SrCd2As6O18 (#166) by r2SCAN+rVV10 => enthalpy of formation -1.63 eV/atom
LiTiPt2 (#225), (221) face by GGA-PBEsol => work function 4.19 eV
U3V2O11(SeO4)3 (#5) by r2SCAN+rVV10 => average volume per atom 15.2 Å3/atom
LaCo2B2 (#139) by r2SCAN meta-GGA => average volume per atom 13.2 Å3/atom
GaAlTeO6 (P42nm) by the study of doping limits (r2SCAN, against HSE06's band edges) => lowest Fermi level attainable by p-type doping, referenced to the VBM 1.02 eV, E_C − E_F at the n-type doping limit -0.08 eV
Mg3Pt4Au2Ga2Bi (#139) by r2SCAN meta-GGA => modulus of rigidity (G) 38 GPa, elastic modulus 102 GPa
KTlLa4O4Te3 (#12) by r2SCAN meta-GGA => degree of elongation of the equilibrium particle shape 1.06, flatness of the minimum-surface-energy crystal shape 4.87, area fraction of the dominant facet family in the Wulff shape 69 %, area-weighted mean surface energy from the Wulff construction 0.28 J/m2, formation energy at a particle size of 5 nm -2.608 eV/atom, equilibrium morphology sphericity 0.62
TlBa6Lu2Ta3O18 (#87) by HSE06 hybrid DFT => computed fundamental gap including spin–orbit effects 4.16 eV
Sm4Be2Al2O11 (#5), (110) face by r2SCAN meta-GGA => surface formation energy 1.39 J/m2
MgPoF6 (#148) by r2SCAN meta-GGA => crystallographic density D_x 4.86 g/cm3, cohesive energy 4.00 eV/atom
Co2CuIn7 (#139) by r2SCAN+rVV10 => magnetic moment per atom 0.00 μB per atom
CoRhGe2 (#11) by r2SCAN meta-GGA => modulus of rigidity (G) 83 GPa, elastic modulus 213 GPa
zeta-Nb4C3, spin-paired calculation by r2SCAN meta-GGA => crystallographic density D_x 7.74 g/cm3, cohesive energy 7.59 eV/atom, electronic density of states at the Fermi level N(E_F) 0.257 per eV per atom
TlYThTe4 (#10) by r2SCAN+rVV10 => crystallographic density D_x 6.72 g/cm3, cohesive energy 4.57 eV/atom
Bi2Zn3S6 (#217) by HSE06 hybrid DFT => computed smallest direct band-gap energy E_g,dir 3.31 eV, computed fundamental gap including spin–orbit effects 2.87 eV
Ba2PtCu2 (#71) by r2SCAN meta-GGA => magnetic moment per atom 0.00 μB per atom
Pd5Au4Al (Cmmm) by GGA-PBEsol => enthalpy of formation -0.30 eV/atom
NdMg2 (#227) by r2SCAN meta-GGA (remark: 4f levels left out) => computed band gap E_g 0.00 eV
RbCuTe (#129) by r2SCAN+rVV10 => enthalpy of formation -0.59 eV/atom
ZrSnSeS2 (#62) by r2SCAN+rVV10 => average volume per atom 24.9 Å3/atom
ScPtAu8 (#83) by r2SCAN meta-GGA => enthalpy of formation -0.27 eV/atom
LiMo3B8 (C2/m), (20-1) surface by r2SCAN meta-GGA => surface formation energy 1.83 J/m2
KCu3Rh6O12 (#189) by r2SCAN meta-GGA => bulk modulus B 76 GPa
Ge3SiO8 (#14) by r2SCAN meta-GGA => E_ST (hole) 0.13 eV, separation between the STH level and the top of the valence band 0.91 eV